Task: estimate the GGA-PBE result for NbTa2Si6 (space group C222).
Answer: longest distance from Ta to its first shell of neighbours 2.840 Å

Task: estimate the GGA-PBE result for Al4Co6TiTa (space group Pmm2) ((001) biaxial strain, ε = -0.5%).
Answer: longest distance from Ta to its first shell of neighbours 2.558 Å and strain normal to the (001) plane 0.477 %

Q: What does r²SCAN give for NbTaO5 (space group Pm) (at 3 GPa)?
A: The longest distance from Ta to its first shell of neighbours is 2.167 Å and the change in volume is -1.321 %.

Task: estimate the GGA-PBE result for NbTaN2 (space group Pm) ((001) biaxial strain, ε = +1%).
Answer: longest distance from Ta to its first shell of neighbours 2.258 Å and strain normal to the (001) plane -0.565 %

Task: estimate the GGA-PBE result for VTaO5 (space group Pm) (at 4.5 GPa).
Answer: longest distance from Ta to its first shell of neighbours 2.098 Å and change in volume -5.495 %

Task: estimate the r²SCAN result for Ta3NbSi4 (space group Pmmm) (remark: doubtful).
Answer: longest distance from Ta to its first shell of neighbours 3.219 Å

Q: What does r²SCAN give for TaTiSiGe (space group Pmmm) ((001) biaxial strain, ε = -1%)?
A: The longest distance from Ta to its first shell of neighbours is 2.960 Å and the strain normal to the (001) plane is 0.955 %.

Task: estimate the GGA-PBEsol result for TiTaGeSi3 (space group C2) (at 3 GPa).
Answer: longest distance from Ta to its first shell of neighbours 2.814 Å and change in volume -1.735 %

Q: What does r²SCAN give for NbTaLa2O8 (space group C2) ((100) biaxial strain, ε = -2.25%)?
A: The longest distance from Ta to its first shell of neighbours is 1.945 Å and the strain normal to the (100) plane is 1.910 %.

Q: What does GGA-PBE give for VTaO4 (space group Cmmm) ((001) biaxial strain, ε = +1.6%)?
A: The longest distance from Ta to its first shell of neighbours is 2.019 Å and the strain normal to the (001) plane is -0.982 %.

Q: What does r²SCAN give for MoTa2C3 (space group C2/m) (uniaxial strain ε = +1.5% along [001])?
A: The longest distance from Ta to its first shell of neighbours is 2.262 Å and the mean transverse strain is -0.378 %.

Task: estimate the GGA-PBEsol result for HfTaTi2Si4 (space group Pmmm) (at 12 GPa).
Answer: longest distance from Ta to its first shell of neighbours 2.793 Å and change in volume -7.027 %